Computed values

r2SCAN+rVV10 predicts that lithium- and zirconium-codoped wurtzite GaN, with 8.33% and 16.7% of cation sites occupied, respectively (zero external stress, random alloy modelled by one Ga36Zr8Li4N48 SQS) has a mean BEC of N perpendicular to c of -2.76 e and a Z*_33(N), mean, with axis 3 along c of -2.92 e.